Computed values

Ge₂CdO₂I₂ [No. 12] by r²SCAN+rVV10 => ⟨dNN⟩ (Ge site, 3-fold coordination) 2.088 Å
Ba₃Ga₄Ge₂ [No. 12] by r2SCAN => ⟨dNN⟩ (Ge site, 3-fold coordination) 2.541 Å
K₄Ge₄As₂SbP [No. 8] by r2SCAN => ⟨dNN⟩ (Ge site, 3-fold coordination) 2.571 Å
GeFBr [No. 11] by rVV10 => ⟨dNN⟩ (Ge site, 3-fold coordination) 2.222 Å